amorphous SiO2 with 4.1×10¹⁴ OH/cm², (cyclopentadienyl)tris(dimethylamido)hafnium adsorbed on a full inhibitor layer of acetic acid (bound by AcOH + OH* → C2H3O2* + H2O; 3.4 per nm²), 1.45 nm² cell, gas at 10 Pa | transition-state theory on ωB97M-V//r²SCAN+rVV10 (remark: not checked against measurements; one patch of a glass that a learned potential made; the slab has a lower form; with estimated vibrations) | log10 θeq of the intact molecule at 250 °C, neglecting reactions: -7.8
bare W(110) surface, (cyclopentadienyl)tris(dimethylamido)hafnium adsorbed on a full inhibitor layer of benzenethiol (bound by PhSH → C6H5* + S* + ½ H2; 2.0 per nm²), 1.48 nm² cell, gas at 10 Pa | transition-state theory on rev-vdW-DF2//r²SCAN+rVV10 (remark: not checked against measurements; with estimated vibrations) | log10 θeq of the intact molecule at 250 °C, neglecting reactions: -7.5
amorphous Si3N4 with 4.3 NH2 and 4.3 NH per nm², tetrakis(dimethylamido)hafnium adsorbed on a full inhibitor layer of 1,2,4-triazole (bound by triazole + NH2* → C2H2N3* + NH3; 3.4 per nm²), less one molecule per cell,, 1.16 nm² cell, gas at 10 Pa | transition-state theory on ωB97M-V//r²SCAN+rVV10 (remark: not checked against measurements; one patch of a glass that a learned potential made; the slab has a lower form; with estimated vibrations) | log10 θeq of the intact molecule at 250 °C, neglecting reactions: -3.8
amorphous Al2O3 with 7.2 OH per nm², tricarbonyl(cycloheptatriene)molybdenum adsorbed on a full inhibitor layer of bis(dimethylamino)dimethylsilane (bound by SiMe2(NMe2)2 + H* → SiC4H12N* + C2H7N; 1.8 per nm²), less one molecule per cell,, 1.11 nm² cell, gas at 10 Pa | transition-state theory on optB88-vdW//r²SCAN+rVV10 (remark: not checked against measurements; one patch of a glass that a learned potential made; the slab has a lower form; with estimated vibrations) | log10 θeq of the intact molecule at 250 °C, neglecting reactions: -3.2